Calculated properties

When a (0001)-oriented surface of C40 TaSi$_{2}$ in P6$_{4}$22 (film thickness 6.6 Å) is calculated with vdW-DF-cx, the density of states within about 0.2 eV of the Fermi energy is 0.860 states/eV per atom. We ran PBE on TaVNb2O10 in P1 and found that its electron effective mass m* is 1.51 m₀. When a (11$\bar{2}$0)-oriented surface of CoRuSi$_{2}$Sb$_{2}$ in R3m (film thickness 4.2 Å) is calculated with PBEsol, the density of states within about 0.2 eV of the Fermi energy is 0.543 states/eV per atom. When O on the N site (O$_{N}$) (next to 3 Ge and 1 Zn) in ZnGeN$_{2}$ in R3m (1 out of 14) is calculated with SevenNet-0+D3(BJ) (machine-learned potential), the ΔE$_{sub}$ is -1.3 eV. When a neutral Si vacancy (V$_{Si}$) in PtRuGeSi in P2$_{1}$ (32-atom supercell, referenced to the pure elements) is calculated with AM05 (remark: doubtful: it includes the strain energy of another functional's geometry), the ΔE$_{f}$ is 2.1 eV. When Bi$_{2}$Pb$_{2}$Sr$_{2}$AsCl$_{3}$ in Cm is calculated with PBE, the avg. distance from As to its 6 NNs is 3.194 Å and the avg. distance from Bi to its 6 NNs is 3.321 Å. When InGa2Sb3 in I-4m2 is calculated with LDA, the B$_{0}$ is 52 GPa. When ordered Ta$_{0.5}$Nb$_{0.5}$C in P$\bar{6}$m2 is calculated with MACE-MPA-0 (machine-learned potential), the average volume per atom is 13 Å³/atom.